Calculated properties

| Formula | Symmetry | Case | Method | Remark | Result |
|---|---|---|---|---|---|
| fluorite-type NiSi2 | - | (110) in-plane biaxial strain of -1.5% | HISS | - | lowest optical phonon at the zone centre (negative if imaginary) 321.2 cm⁻¹ |
| monoclinic Ag2CO3 | - | (010) in-plane biaxial strain of +1.5% | PET-OMat-S+D3(BJ) (machine-learned potential) | - | energy relative to the unstrained cell 1.476 meV/atom; mean in-plane stress, positive in tension 1.262 GPa |
| Cu2CdSiS2Te2 | C2, monoclinic | +2% strain along [001], no Poisson relaxation | DFT-HSE06 | - | mean distance to the nearest neighbour 2.360 Å; shortest distance from Si to its first shell of neighbours 2.170 Å; longest distance from Si to its first shell of neighbours 2.170 Å |
| MgZr3N | Pmmm, orthorhombic | uniaxial strain ε = -1.2% along [100] | DFT-r2SCAN | - | calculated band gap 0.0 eV |
| Ir2AgAuSn8 | I4/mmm, tetragonal | +4.5% [001]/[100] shear strain | DFT-HSE06 | - | density of states within about 0.4 eV of the Fermi level 0.356 states/eV per atom; energy relative to the unstrained cell 3.825 meV/atom; shear stress 1.124 GPa |
| ordered Sn0.5Ge0.2Si0.3 | Imm2, orthorhombic | (100) in-plane biaxial strain of -1.6% | MACE-MPA-0 (machine-learned potential) | - | volume 27 Å³ per atom |
| CuAlCOCl4 | P-1, triclinic | uniaxial strain ε = -0.5% along [100] | HSE06+D3(BJ) | doubtful: the cell may not be fully relaxed | calculated band gap 5.5 eV |
| ordered BeS0.5Se0.5 | I-42d, tetragonal | - | PET-OMat-S (machine-learned potential) | - | shear modulus (Hill average) 59.33 GPa; Young's modulus (Hill average) 143.8 GPa; elastic constant C11 141.0 GPa; elastic constant C12 53.76 GPa; elastic constant C13 54.88 GPa; elastic constant C33 140.3 GPa |
| NiPt3Al8 | Pm-3m, cubic | - | optB88-vdW | - | volume 17 Å³ per atom |
| FrCs3Cl4 | Cmmm, orthorhombic | - | DFT-PBEsol | - | shear modulus (Hill average) 6.51 GPa; Young's modulus (Hill average) 17.00 GPa; Poisson's ratio (Hill average) 0.307; longitudinal speed of sound in a polycrystal 2.477 km/s; transverse speed of sound in a polycrystal 1.308 km/s |
| RbClF | I4/mmm, tetragonal | lattice fixed to that of CsClF | DFT-PBEsol | without LO-TO splitting | highest zone-center phonon 405 cm⁻¹ |
| Li2CdSiS3Te | Cm | - | DFT-PBEsol | - | formation energy -0.8 eV per atom |